DFT results

With PBE, we obtain for BePb2S2Se (space group P3m1) (on the lattice of BeCd2S2Se) a computed min. direct gap of 0.803 eV.
With PBE, we obtain for silver yttrium sulfide (AgYS$_2$) (space group R$\bar{3}$m) an incompressibility of 64 GPa.
With PBE+D3(BJ), we obtain for Zr$_2$N$_2$ClBr (space group Pmm2) ((001) plane strained biaxially by +0.8%) a computed E$_g$ of 1.75 eV.
Calculations on Ge$_9$Si$_2$C$_5$ (space group Pm) with PBEsol yield a N(E) within ~0.4 eV of E$_F$ of 0.277 states/eV per atom.